DFT results

ZrSi2N4 (R3m) by PET-MAD-S 1.6 (machine-learned potential) -> volume 10.5 Å³/atom
Zr2SnSiO8 (I-4m2, #119), +2% biaxial strain parallel to (001), zero out-of-plane strain by PBE -> computed smallest direct gap 3.187 eV
Mg2Pb (Fm-3m, #225), [110] axis strained uniaxially by -2% by EAM (force field) -> energy relative to the unstrained cell -0.423 meV/atom, uniaxial stress, positive in tension 0.246 GPa
ZrTaGe2 (Pmmm, #47) by PBE -> shear modulus (Hill average) 58.87 GPa, Young's modulus (Hill average) 153.5 GPa